{"formula": "W5B4C3", "sg": "R3m", "xc": "r²SCAN", "depth of absorption at 30.4 nm by TDDFT [nm]": 21.5, "depth of absorption at 58.4 nm by TDDFT [nm]": 5.2, "reflectance at 30.4 nm by TDDFT [%]": 0.40, "reflectance at 58.4 nm by TDDFT [%]": 43.6}
{"formula": "ScGeO", "sg": "P4/nmm, #129", "xc": "r²SCAN", "phonon-limited resistivity at 300 K along the best direction in r2SCAN, with any correction for spin-orbit coupling [μΩ cm]": 8.61}
{"formula": "MoTiHfC3", "sg": "P-3m1, #164", "xc": "r²SCAN", "formation energy [eV per atom]": -0.75}
{"formula": "Mn2BaOTe2", "sg": "Imm2, #44", "xc": "r²SCAN", "formation energy [eV per atom]": -1.55}